[DFT-r2SCAN] Li2HfS3 (C2/m): single-crystal elastic constant C44 = 26.4 GPa, single-crystal elastic constant C55 = 27.3 GPa, single-crystal elastic constant C66 = 42.8 GPa, single-crystal elastic constant C15 = 3.7 GPa, single-crystal elastic constant C25 = -2.4 GPa, single-crystal elastic constant C35 = -0.1 GPa
[DFT-r2SCAN] RhSb2 (P21/c): single-crystal elastic constant C44 = 63.2 GPa, single-crystal elastic constant C55 = 57.6 GPa, single-crystal elastic constant C66 = 85.5 GPa, single-crystal elastic constant C15 = 11.1 GPa, single-crystal elastic constant C25 = -13.0 GPa, single-crystal elastic constant C35 = -28.9 GPa
[r²SCAN+U] NiPtGeO6 (P-31c): single-crystal elastic constant C11 = 351 GPa, single-crystal elastic constant C12 = 151 GPa, single-crystal elastic constant C13 = 105 GPa, single-crystal elastic constant C33 = 175 GPa, single-crystal elastic constant C44 = 74.3 GPa, single-crystal elastic constant C15 = -11.5 GPa
[r²SCAN+U] Mn2TiV3(PO4)6 (P1): single-crystal elastic constant C44 = 60.2 GPa, single-crystal elastic constant C55 = 55.5 GPa, single-crystal elastic constant C66 = 60.9 GPa, single-crystal elastic constant C14 = -6.1 GPa, single-crystal elastic constant C15 = -2.1 GPa, single-crystal elastic constant C16 = 0.7 GPa
[DFT-r2SCAN] Ca2CoIr2 (Immm): single-crystal elastic constant C11 = 176 GPa, single-crystal elastic constant C12 = 120 GPa, single-crystal elastic constant C13 = 38.2 GPa, single-crystal elastic constant C22 = 233 GPa, single-crystal elastic constant C23 = 63.6 GPa, single-crystal elastic constant C33 = 143 GPa
[DFT-r2SCAN] Mg3Rh2Ga2 (R-3m): single-crystal elastic constant C11 = 208 GPa, single-crystal elastic constant C12 = 93.9 GPa, single-crystal elastic constant C13 = 48.5 GPa, single-crystal elastic constant C33 = 101 GPa, single-crystal elastic constant C44 = 24.7 GPa, single-crystal elastic constant C14 = 14.4 GPa
[DFT-r2SCAN] Mg8InGa2 (P-1): single-crystal elastic constant C45 = 0.6 GPa, single-crystal elastic constant C46 = 0.5 GPa, single-crystal elastic constant C56 = 0.8 GPa
[DFT-r2SCAN] Hf2ZnB2 (Cmmm): single-crystal elastic constant C11 = 414 GPa, single-crystal elastic constant C12 = 94.9 GPa, single-crystal elastic constant C13 = 96.3 GPa, single-crystal elastic constant C22 = 228 GPa, single-crystal elastic constant C23 = 124 GPa, single-crystal elastic constant C33 = 313 GPa
[DFT-r2SCAN] FeCoAs4 (P2/m): single-crystal elastic constant C44 = 79.2 GPa, single-crystal elastic constant C55 = 149 GPa, single-crystal elastic constant C66 = 137 GPa, single-crystal elastic constant C15 = 2.9 GPa, single-crystal elastic constant C25 = 3.8 GPa, single-crystal elastic constant C35 = 2.2 GPa
[DFT-r2SCAN] ordered Ba0.5Ca0.5Si (Amm2): single-crystal elastic constant C11 = 94.9 GPa, single-crystal elastic constant C12 = 22.5 GPa, single-crystal elastic constant C13 = 20.0 GPa, single-crystal elastic constant C22 = 85.6 GPa, single-crystal elastic constant C23 = 28.9 GPa, single-crystal elastic constant C33 = 44.7 GPa
[DFT-r2SCAN] Na4P3 (Cmcm): single-crystal elastic constant C11 = 63.1 GPa, single-crystal elastic constant C12 = 19.0 GPa, single-crystal elastic constant C13 = 17.9 GPa, single-crystal elastic constant C22 = 49.9 GPa, single-crystal elastic constant C23 = 19.2 GPa, single-crystal elastic constant C33 = 49.9 GPa
[r²SCAN+rVV10] C6H8N10 (P21/c): single-crystal elastic constant C46 = 14.0 GPa
[r²SCAN+rVV10] C9H9BrCuN5 (P-1): single-crystal elastic constant C24 = -18.8 GPa, single-crystal elastic constant C25 = 6.3 GPa, single-crystal elastic constant C26 = -3.6 GPa, single-crystal elastic constant C34 = -35.6 GPa, single-crystal elastic constant C35 = 9.7 GPa, single-crystal elastic constant C36 = -6.7 GPa
[DFT-r2SCAN] FeSi (iron monosilicide) (P2_1/c): single-crystal elastic constant C46 = 3.7 GPa
[DFT-r2SCAN] SrLaMgRuO6 (Pc): single-crystal elastic constant C44 = 84.2 GPa, single-crystal elastic constant C55 = 85.3 GPa, single-crystal elastic constant C66 = 76.1 GPa, single-crystal elastic constant C15 = -5.3 GPa, single-crystal elastic constant C25 = -1.2 GPa, single-crystal elastic constant C35 = 2.1 GPa
[r²SCAN+rVV10] ZnIn2Se2S2 (C2): single-crystal elastic constant C11 = 90.1 GPa, single-crystal elastic constant C12 = 32.9 GPa, single-crystal elastic constant C13 = 11.7 GPa, single-crystal elastic constant C22 = 56.0 GPa, single-crystal elastic constant C23 = 29.3 GPa, single-crystal elastic constant C33 = 69.4 GPa
[r²SCAN+rVV10] Ba2CaSn2Sb4 (C2/m): single-crystal elastic constant C11 = 50.8 GPa, single-crystal elastic constant C12 = 15.9 GPa, single-crystal elastic constant C13 = 16.4 GPa, single-crystal elastic constant C22 = 63.6 GPa, single-crystal elastic constant C23 = 31.9 GPa, single-crystal elastic constant C33 = 34.0 GPa
[DFT-r2SCAN] GaPO4 (gallium phosphate) (C222_1): single-crystal elastic constant C11 = 38.8 GPa, single-crystal elastic constant C12 = 15.0 GPa, single-crystal elastic constant C13 = 5.8 GPa, single-crystal elastic constant C22 = 40.4 GPa, single-crystal elastic constant C23 = 6.2 GPa, single-crystal elastic constant C33 = 39.2 GPa
[DFT-r2SCAN] NdGaGe2O7 (P2_1/c): single-crystal elastic constant C11 = 193 GPa, single-crystal elastic constant C12 = 87.2 GPa, single-crystal elastic constant C13 = 103 GPa, single-crystal elastic constant C22 = 298 GPa, single-crystal elastic constant C23 = 113 GPa, single-crystal elastic constant C33 = 239 GPa
[r²SCAN+U] Sr2ScWO6 (P-1): single-crystal elastic constant C44 = 76.2 GPa, single-crystal elastic constant C55 = 58.7 GPa, single-crystal elastic constant C66 = 94.8 GPa, single-crystal elastic constant C14 = 12.9 GPa, single-crystal elastic constant C15 = 15.8 GPa, single-crystal elastic constant C16 = 25.5 GPa
[DFT-r2SCAN] MgZr(BO3)2 (R-3): single-crystal elastic constant C11 = 319 GPa, single-crystal elastic constant C12 = 102 GPa, single-crystal elastic constant C13 = 84.9 GPa, single-crystal elastic constant C33 = 199 GPa, single-crystal elastic constant C44 = 71.1 GPa, single-crystal elastic constant C14 = 24.0 GPa
[r²SCAN+rVV10] BaSr2MnS4 (Cmcm): single-crystal elastic constant C44 = 14.4 GPa, single-crystal elastic constant C55 = 28.4 GPa, single-crystal elastic constant C66 = 36.6 GPa
[DFT-r2SCAN] Y3InO (C2/c): single-crystal elastic constant C46 = 13.2 GPa
[DFT-r2SCAN] Zr8C2N3 (C2/m): single-crystal elastic constant C44 = 88.4 GPa, single-crystal elastic constant C55 = 100 GPa, single-crystal elastic constant C66 = 89.4 GPa, single-crystal elastic constant C15 = 11.0 GPa, single-crystal elastic constant C25 = 8.4 GPa, single-crystal elastic constant C35 = 1.3 GPa